compound  space group  case  theory  remark  resistivity at 300 K [μΩ cm]  experimental value
orthorhombic WNiB  Cmcm  keeping the TaNiB lattice  PBEsol  -  18.9  -
tetragonal ZnTi₂Mo  P4/mmm  -  r2SCAN  -  32.8  -
rhombohedral Sr₂Rh₃Al  R3̄m  keeping the Ca₂Rh₃Al lattice  PBEsol  -  19.3  -
tetragonal AgIrCu  P4/nmm  -  r2SCAN  -  20.4  -
tetragonal SrAgSi  I4̄m2  -  r2SCAN  -  143.8  -
rhombohedral ScPt₂Ga₄  R3̄m  -  r2SCAN  -  16.6  -
cubic HfCu₄Au  F4̄3m  keeping the HfNi₄Au lattice  r2SCAN  -  23.9  -
cubic MgZrIrRh  F4̄3m  -  r2SCAN  -  9.4  -
tetragonal Mg₃Sc₄Hf  P4/mmm  -  PBEsol  -  45.0  -
HfTiWSn  P4mm  -  PBEsol  -  32.9  -
tetragonal Ca₄SnAs  P4/mmm  -  PBEsol  -  36.9  -
tetragonal Nb₄N₃  -  -  r2SCAN  doubtful  36.1  NbN0.75 (alloy): resistivity 109 μΩ cm (300 K)
orthorhombic Cu₃Zn  Pmm2  -  r2SCAN  -  3.1  -
tetragonal Zr₂Ta₂Pt  I4/mmm  -  r2SCAN  -  29.4  -
La2RuGe  Amm2  -  PBEsol  -  105.2  -
Zr4MoAl3  I4/mmm  -  r2SCAN  -  73.0  -